Simulation summary

unsupported (-111) nanosheet comprising 6 cationic layers of m-HfO2 (P21/c), Hf-site Sm doping in the second metal layer, 2 Sm and 1 vacant O site per 44 Å² of film, uncapped
functional: PBEsol on r2SCAN+rVV10 geometries
remark: not checked against measurements
solution energy (taking up bixbyite Sm2O3 and giving off monoclinic HfO2): 0.465 eV per Sm
vacuum-level offset of the doped film minus that of the undoped film (dopant-side face relative to the opposite face): 0.00 eV